When a hexagonal Hf5Ir3B(0001) slab (P63/mcm, hexagonal) is calculated with DFT (PBEsol), the WF is 3.64 eV.

We ran r2SCAN meta-GGA on a rhombohedral CaThPd6B(0001) slab (R3m, rhombohedral) and found that its E_surf is 1.24 J/m².

We ran HSE06 hybrid DFT on rhombohedral Cs6ZnAs2Te (R-3m, rhombohedral) and found that its theoretical E_gap is 1.58 eV.

When cubic MnIrTe (F-43m, cubic) is calculated with r2SCAN meta-GGA, the atomic volume is 19.4 Å³ per atom.

When monoclinic Sn2GeO6 (P21/c, monoclinic) is calculated with r2SCAN meta-GGA, the density is 6.79 g/cm³, the E_compound − E_competing phases is 42 meV atom⁻¹ and the cohesion energy is 4.82 eV atom⁻¹.

We ran r2SCAN meta-GGA on monoclinic LuWN3 (C2/c, monoclinic) and found that its high-frequency relative permittivity is 6.91, its lowest Γ-point optical vibrational wavenumber is 63 1/cm and its maximum zone-center phonon frequency with LO-TO splitting is 998 1/cm.

We ran r2SCAN+rVV10 on monoclinic CdBeTe2 (Cc, monoclinic) and found that its bulk modulus B is 51 GPa.

When Ca8Ni15SiO24(O2)8 (Pm) is calculated with r2SCANh, the density is 3.83 g/cm³ and the E_compound − E_competing phases is 156 meV atom⁻¹.